Calculated properties

MgCuZnO3 [P3m1, no. 156], using the MgCdZnO3 cell parameters
functional: GGA-PBEsol
mean distance to the nearest neighbour: 2.025 Å
mean distance from the Cu site to its 4 nearest neighbours: 2.042 Å

ordered Si0.1Ge0.9 [R3m, no. 160]
functional: MACE-MPA-0 (machine-learned potential)
remark: without LO-TO splitting
highest zone-center phonon: 345 cm⁻¹